Compound	Symmetry	System	Functional	Remark	Energy of formation [eV per atom]
SrY2Se2S2	P2/m, no. 10	superlattice with a 3 + 3 repeat	vdW-DF3-opt2	doubtful: it includes the strain energy of another functional's geometry	-2.1
CdHgS2	R-3m, no. 166	-	DFT-PBEsol	-	-0.3
InAl2GaAsPSb2	P1, no. 1	superlattice with a 2 + 2 repeat	DFT-PBEsol	-	-0.2
TaMoS3Se	Pmc21, no. 26	-	rev-vdW-DF2	-	-1.0